Simulation summary

compound; space group; case; functional; result
AlLiN3Sb; P21, No. 4; -; r2SCAN+rVV10; formation energy per atom -0.61 eV atom⁻¹
CuPt-type AgPd; -; -; linear response in PBEsol; electron-phonon coupling constant λ 0.13
N3NbS3Ta2; P-1, No. 2; -; DFT (r2SCAN); ion-clamped dielectric constant (r²SCAN) 9.64
As4NbRb7; Pmn21, No. 31; -; r2SCAN+rVV10; formation energy per atom -0.60 eV atom⁻¹
CCdN2; R-3m, No. 166; -; hybrid DFT (HSE06); "computed smallest direct gap 3.68 eV; density ρ 4.75 g/cm³; decomposition energy ΔE_d (compound minus competing phases) 99 meV/atom"
TiRuTe; F-43m; temperature: 300; Boltzmann equation in PET-MAD, on a structure that the potential relaxed and DFT didn't; "mean phonon thermal conductivity κ_ph at 300 K from the Peierls-Boltzmann equation with a learned interatomic potential 18.60 W/(m K); lattice thermal conductivity along the most conductive direction at 300 K from the Boltzmann transport equation with a machine-learned potential 18.60 W/(m K); lattice thermal conductivity along the least conductive direction at 300 K (BTE, machine-learned potential) 18.6 W/(m K); highest-to-lowest directional ratio of lattice thermal conductivity κ_l at 300 K obtained by solving the BTE with a machine learning potential (MLP) 1.00; mean lattice contribution to the thermal conductivity at 300 K with all elements monoisotopic (Boltzmann equation, machine-learnt potential) 19.78 W/(m K); mean relative phonon linewidth at 300 K (BTE, machine-learning potential) 0.3 %"
Zr2PbH; I4/mcm; -; DFT-PBEsol; "electrical resistivity due to phonon scattering at 300 K along the least resistive direction 28.34 uOhm cm; ratio of the resistivity along the least conductive direction to that along the most conductive 3.22; phonon-limited electrical resistivity at 77 K from the Ziman formula 9.51 uOhm cm; phonon-limited TCR at 300 K 0.36 % per K; electron mean free time in the Drude model at 300 K 8.2 fs; plasma frequency (PBEsol) 3.38 eV"
HfSb; P213, No. 198; -; DFT (r2SCAN); resistivity ρ at 300 K 21.5 uOhm cm
BrCuGeSe2; P21/m, No. 11; -; r2SCAN+D4; average volume per atom 25.4 Å^3/atom
MoN2Na; P63/mmc, No. 194; -; DFT-PBE; average volume per atom 11.2 Å^3/atom
KLi2As; Fm-3m; gap: HSE06, wavelength: 589, thickness: 500; PBE with independent particles and HSE06's gap, at 589 nm; "index of refraction at 589 nm 3.06; refractive-index anisotropy at 589 nm 0.000"
AsGaO5Zn; C2/c, No. 15; -; DFT (r2SCAN); average volume per atom 11.9 Å^3/atom
Hf4C2NCl2; P-3m1; -; r2SCAN+rVV10; "plasma energy (minimum over polarisation directions) 0.88 eV; solar-weighted absorptance of a planar surface 43 %; negative of the ratio of the real to the imaginary part of the permittivity at 633 nm 0.00; R(633 nm) 55 %; reflectance difference between polarizations at 633 nm 37 points"
B26CdN26; P321, No. 150; -; r2SCAN+D4; density ρ 1.82 g/cm³
osbornite (NTi); -; -; time-dependent LDA; main peak position of the TDDFT energy-loss function 24.6 eV
Ca2O5W; P21/c, No. 14; -; DFT (r2SCAN); ion-clamped dielectric constant (r²SCAN) 4.15